DFT results

At the optB88-vdW on rev-vdW-DF2 geometries level, an ordered monolayer of the thiol C18H38S (R-SH → RS* + ½ H2, R = octadecyl) on pristine (100) facet of Cu (3.94 molecules per nm², 1 per cell) (remark: not checked against measurements; noisy by about 0.05 eV) shows a work function of the uncoated surface of 4.82 eV. According to optB88-vdW on rev-vdW-DF2 geometries, an ordered monolayer of the phosphonic acid C12H27O3P (R-PO(OH)2 → RPO3* + H2, R = dodecyl) on bare TiN(100) (3.74 molecules per nm², 1 per cell) (remark: not checked against measurements; noisy by about 0.05 eV) has a work function of the uncoated surface of 3.20 eV.